Simulation summary

compound	system	functional	remark	result
fluorinated monoclinic HfO2(001), with 7.6 bridging F per nm², then modified (added HF: 0.9 per nm²)	recoil ejection of HfF3 from the surface, kick along the outward normal to the group HfF3 as a whole with ligands that it shared with its neighbours, which has 4 Hf-O and 2 F-Hf bonds to the surface and whose Hf lies 1.74 Å below the highest atom, 1.06 nm² cell at 0 K, one trajectory after a recoil of 11.89 eV, the departing fragment being the kicked atoms with any ligands that hung on them, less any that have broken away	r2SCAN molecular dynamics	may be off, as the trajectory didn't conserve energy well	kinetic energy of the departing fragment along the normal (at 218.21 fs) 0.46 eV; kinetic energy of the departing fragment along the normal (at 300.71 fs) 0.44 eV; kinetic energy of the departing fragment along the normal (at 419.23 fs) 0.23 eV
amorphous Al2O3 bearing OH, reconstructed and then loaded with 3.6 HCl per square nanometre	recoil ejection of AlCl(OH2) from the surface, outward-normal kick to AlCl(OH2) (3× Al-O surface bonds, Al at −1.47 Å relative to the highest atom), 1.11 nm² cell area, 0 K, one trajectory, 10.38 eV recoil, fragment comprising the kicked atoms and ligands that remained bound to them, less any that dissociated	r2SCAN molecular dynamics	may be off, as the trajectory didn't conserve energy well; a learned potential made the glass	kinetic energy of the departing fragment along the normal (at 141.47 fs) 0.55 eV; kinetic energy of the departing fragment along the normal (at 189.79 fs) 0.52 eV; kinetic energy of the departing fragment along the normal (at 247.18 fs) 0.20 eV
OH-terminated a-InGaZnO4, reconstructed, with 3.4 Cl/nm² substituted for OH	recoil ejection of Zn from the surface, kick along the outward normal to the Zn atom, which has 3 Zn-O and 1 Zn-Cl bonds to the surface and lies 1.79 Å below the highest atom, 1.16 nm² cell at 0 K, one trajectory after a recoil of 14.59 eV, the departing fragment being the kicked atoms with any ligands that hung on them, less any that have broken away	r2SCAN molecular dynamics	a learned potential made the glass	kinetic energy of the departing fragment along the normal (at 192.41 fs) 1.23 eV
surface obtained by adding 1.3 O atoms per nm² to bare Ru(0001)	recoil ejection of RuO from the surface, whole RuO group kicked away from the surface along its normal, ligands shared with neighbours included, 9 Ru-Ru and 2 O-Ru surface bonds, Ru 1.09 Å below the topmost atom, 0.76 nm² slab cell at 0 K, single trajectory, 10.3 eV recoil, fragment = kicked atoms and clinging ligands, less whatever has broken away	r2SCAN molecular dynamics	-	kinetic energy of the departing fragment along the normal (at 14.13 fs) 8.50 eV; kinetic energy of the departing fragment along the normal (at 28.37 fs) 6.29 eV; kinetic energy of the departing fragment along the normal (at 44.06 fs) 4.48 eV; kinetic energy of the departing fragment along the normal (at 64.56 fs) 2.59 eV; kinetic energy of the departing fragment along the normal (at 88.56 fs) 2.99 eV; kinetic energy of the departing fragment along the normal (at 115.56 fs) 1.18 eV
monolayer of MoS2, then modified (S replaced by 2 O: 8.6 per nm²)	recoil ejection of MoO from the surface, Mo at z_top − 3.35 Å (z_top = highest atom), MoO kicked as one unit along the outward normal with its shared ligands, bonded to the surface via 3 Mo-S, 3 Mo-O and 1 O-Mo, A = 1.40 nm², T = 0 K, 11.96 eV recoil, single trajectory, fragment = kicked atoms + ligands that went with them − any that came off	r2SCAN molecular dynamics	-	kinetic energy of the departing fragment along the normal (at 125.77 fs) 1.13 eV; kinetic energy of the departing fragment along the normal (at 167.59 fs) 0.63 eV; kinetic energy of the departing fragment along the normal (at 221.59 fs) 0.36 eV